Computed values

According to DFT-HSE06, Ba3Ir(CN)3 (space group P63/m, No. 176) has a magnetic moment per atom of 0.00 Bohr magnetons per atom.